Simulation summary

crystal & symmetry & functional & remark & harmonic mean of the directional hole effective masses [m_0] \\
\hline
RbTl3Ta2S2Br10 & Pmm2 & r²SCAN & doubtful & 1.431 \\